First-principles data

Calculations on In3Al5As8 (space group P3m1) with GGA-PBEsol yield an average volume per atom of 24.8 Å^3/atom.